[DFT-HSE06] hexagonal La2O3 in P-3m1, Ni on La's site, charge -2, spin 1/2, about C1 symmetry, nucleus: La with 7 O at 2.33 to 2.98 Å, 3.51 Å from the atom with the most spin, mean of 2 alike (remark: hardly checked against measurements for such a metal; the isotropic part lacks core polarization): principal ¹³⁹La hyperfine value (smallest in size) = -5.44 MHz, principal ¹³⁹La hyperfine value (middle in size) = -6.87 MHz, principal ¹³⁹La hyperfine value (largest in size) = -7.11 MHz